DFT results

When a neutral S self-interstitial in Sn4TaS7Se3 (P3m1, trigonal) (supercell of 45 atoms) is calculated with r²SCAN+D3(BJ), the DOS near EF (about ±0.4 eV) is 0.159 states/eV per atom. We ran HSE06 hybrid DFT on Ti5MgN6 (C2/m, monoclinic) and found that its DOS near EF (about ±0.4 eV) is 0.259 states/eV per atom. We ran DFT (PBEsol) on a neutral Ni vacancy (5-fold site) in Ca2Ni3AlSi4 (P-4m2) (30-atom cell) and found that its DOS near EF (about ±0.4 eV) is 0.409 states/eV per atom. When Fe6BSi2 (P31m) is calculated with mBEEF, the DOS near EF (about ±0.4 eV) is 0.466 states/eV per atom, the spin polarization near the Fermi level is -52.93 % and the max. atomic spin moment ms is 2.371 Bohr magnetons. When substitutional Ag on the Pt site in AuPdPt2Mg4 (R-3m, rhombohedral) (1 in every 8 substituted) is calculated with DFT (PBEsol), the DOS near EF (about ±0.4 eV) is 0.332 states/eV per atom. When Cu6Pt5Ni3Co2 (P1, triclinic) is calculated with DFT-LDA, the DOS near EF (about ±0.4 eV) is 1.100 states/eV per atom, the spin polarization near the Fermi level is -33.16 % and the max. atomic spin moment ms is 1.696 Bohr magnetons. When GaZnAuTi (Pmmm, orthorhombic) is calculated with HSE06 hybrid DFT, the DOS near EF (about ±0.4 eV) is 0.452 states/eV per atom. We ran DFT (PBEsol) on substitutional La on the Sr site in InPd4Sr2As3 (C222, orthorhombic) (1 in every 6 substituted) and found that its DOS near EF (about ±0.4 eV) is 0.529 states/eV per atom. We ran r²SCAN+rVV10 on substitutional Co on the Pt site (next to 4 Pt and 8 Ti) in Pt3Ti5 (Cmmm, orthorhombic) (1 in every 12 substituted) and found that its DOS near EF (about ±0.4 eV) is 1.137 states/eV per atom. We ran HSE06 hybrid DFT on Ru2CsAs2 (I4/mmm, tetragonal) and found that its DOS near EF (about ±0.4 eV) is 0.556 states/eV per atom. We ran DFT (PBEsol) on Ba substituting for Gd in Gd2C3 (I-43d) (12.5% Ba) and found that its DOS near EF (about ±0.4 eV) is 0.554 states/eV per atom, its spin polarization near the Fermi level is -34.47 %, its total magnetic moment per cell is 49.38 Bohr magnetons and its max. atomic spin moment ms is 6.915 Bohr magnetons. When a neutral La-site vacancy in YLa6Se8 (I4/mmm, tetragonal) (supercell of 30 atoms) is calculated with r2SCAN meta-GGA, the DOS near EF (about ±0.4 eV) is 0.427 states/eV per atom. We ran TM on Ag substituting for Zn (next to 4 Al, 4 Ta and 4 Zn) in Ta2Zn3Al3 (Pmmm) (1 in 12) and found that its DOS near EF (about ±0.4 eV) is 0.310 states/eV per atom. When substitutional Cl on the S site in WSTe (F-43m, cubic) (1 in every 16 substituted) is calculated with vdW-DF2 (remark: doubtful: the cells may differ in a second way, such as a distortion that only some of them made, so their differences needn't come from the stated change), the DOS near EF (about ±0.4 eV) is 0.656 states/eV per atom. We ran N12 on PbScBa6O2 (Fm-3m, cubic) (remark: doubtful: the average over energy may be far from the value at the Fermi level itself, and can even change the other way) and found that its DOS near EF (about ±0.4 eV) is 1.149 states/eV per atom. When a neutral P-site vacancy in AuGeP2 (I-42d, tetragonal) (supercell of 32 atoms) is calculated with MS0, the DOS near EF (about ±0.4 eV) is 0.405 states/eV per atom. When a neutral La-site vacancy (next to 3 Ag and 10 Mg) in AgPtLa2Mg4 (Amm2, orthorhombic) (supercell of 32 atoms) is calculated with r2SCAN meta-GGA, the DOS near EF (about ±0.4 eV) is 0.564 states/eV per atom. We ran r2SCAN meta-GGA on neutral Pt on the Mn site (site 2 of 2) in PtMn3N (P-4m2, tetragonal) (supercell of 40 atoms) and found that its DOS near EF (about ±0.4 eV) is 0.398 states/eV per atom, its spin polarization near the Fermi level is -1.78 %, its total magnetic moment per cell is 4.594 Bohr magnetons and its max. atomic spin moment ms is 3.487 Bohr magnetons. When Si27PC4 (P1, triclinic) (far configuration) is calculated with HSE06 hybrid DFT (remark: doubtful: the cells may differ in a second way, such as a distortion that only some of them made, so their differences needn't come from the stated change), the DOS near EF (about ±0.4 eV) is 0.026 states/eV per atom. We ran r2SCAN meta-GGA on Ag substituting for Pd (8-fold site) in Mg3Pd4Al2 (P-3m1) (1 in 16) and found that its DOS near EF (about ±0.4 eV) is 0.344 states/eV per atom. We ran DFT (PBEsol) on Y6SiTe3S2 (C2/m, monoclinic) and found that its DOS near EF (about ±0.4 eV) is 0.375 states/eV per atom, its modulus of rigidity (Hill average) is 45.90 GPa, its polycrystalline Young's modulus (Hill) is 114.7 GPa, its Poisson's ratio (Voigt–Reuss–Hill average) is 0.250, its isotropic aggregate VP is 4.942 km/s and its polycrystalline shear wave velocity is 2.855 km/s. We ran vdW-DF-C09 on Fe3CrNb2 (R-3m, rhombohedral) and found that its DOS near EF (about ±0.4 eV) is 1.330 states/eV per atom. When a neutral Ti-on-Al antisite in Ti2AlC (R-3m) (28-atom cell) is calculated with DFT (PBEsol), the DOS near EF (about ±0.4 eV) is 0.609 states/eV per atom. We ran HSE06 hybrid DFT on a neutral Ag-site vacancy in Ag2K3F7 (Ccce, orthorhombic) (supercell of 24 atoms) and found that its DOS near EF (about ±0.4 eV) is 0.119 states/eV per atom. When a neutral N self-interstitial in Sr6N2OF3 (C2/m, monoclinic) (supercell of 36 atoms) is calculated with HSE06 hybrid DFT, the DOS near EF (about ±0.4 eV) is 0.000 states/eV per atom. When SnIn7Rh2Ca2 (Pmm2, orthorhombic) (middle dopant–dopant configuration) is calculated with HSE06 hybrid DFT, the DOS near EF (about ±0.4 eV) is 0.202 states/eV per atom. We ran optB88-vdW on substitutional Cd on the In site in GaInPd2 (P63/mmc, hexagonal) (1 in every 8 substituted) and found that its DOS near EF (about ±0.4 eV) is 0.308 states/eV per atom. We ran HISS on substitutional Zn on the Al site in Al4Ni3Co (Cmmm, orthorhombic) (dopant: Zn, 6.25%) and found that its DOS near EF (about ±0.4 eV) is 0.198 states/eV per atom, its spin polarization near the Fermi level is 8.01 % and its max. atomic spin moment ms is 1.548 Bohr magnetons. We ran r²SCAN+rVV10 on IrBaO3 (C2/c, monoclinic) and found that its DOS near EF (about ±0.4 eV) is 0.580 states/eV per atom. We ran r²SCAN+rVV10 on 1T-PtSe2 and found that its DOS near EF (about ±0.4 eV) is 0.224 states/eV per atom. When Y4BSe3 (Cmmm, orthorhombic) is calculated with r²SCAN-L, the DOS near EF (about ±0.4 eV) is 0.286 states/eV per atom. We ran DFT (PBEsol) on Sn3ZnZr5 (P63/mcm, hexagonal) and found that its DOS near EF (about ±0.4 eV) is 0.714 states/eV per atom.